Calculated properties

At the HSE06@PBE level, trigonal MgCdTe$_{2}$ (No. 156) (under biaxial strain of -0.8% in the (0001) plane) shows a calculated band-gap energy of 2.13 eV.